DFT results

| crystal | symmetry | case | method | remark | isotropic component of the ¹⁷⁷Hf hyperfine tensor [MHz] | ¹⁷⁷Hf anisotropic hyperfine parameter b (A∥ = a + 2b) [MHz] |
|---|---|---|---|---|---|---|
| HfO2 | Pca21 | La-Ta pair (La_{Hf}–Ta_{Hf}), charge +1, spin 1/2, about C1 symmetry, nucleus: Hf with 7 O at 2.00 to 2.32 Å, 2.08 Å from the atom with the most spin | DD-PBE0 on HSE06 geometries | a lower, rearranged state exists; the electron may be partly the host's own; the isotropic part lacks core polarization | -23.2 | -1.01 |